Simulation summary

Within CCSD(T)//ωB97X-D3(BJ), the gas-phase dissociative electron attachment e⁻ + Nb(O)Me3 → Nb(O)Me2⁻ + CH3 (remark: not checked against measurements; some of this molecule's thresholds have a large triples correction; a ground state's spin is unsure) is found to have a thermochemical onset at 0 K of 2.09 eV.
gaseous Rh(C5Me5)⁺ (doublet, cation of: (pentamethylcyclopentadienyl)rhodium) was studied in ωB97X-D3(BJ), where its zero-point vibrational energy equals 6.062 eV.
antipolar o-ZrO2 (Pbca) containing 6.25 cation% Ge in successively filled adjacent cation layers perpendicular to [010] of the polar phase (σ = 0, Zr30Ge2O64 supercell) was studied in r2SCAN+rVV10 (remark: not checked against measurements), where its shortest pseudocubic lattice parameter equals 5.025 Å, its second-longest pseudocubic lattice parameter equals 5.064 Å and its longest pseudocubic axis equals 5.232 Å.
Within r2SCAN+rVV10, Si adatom on a freestanding 2H-MoS2 monolayer (remark: not checked against measurements) is found to have a binding energy of the free neutral atom to the sheet (positive if bound) of 1.52 eV.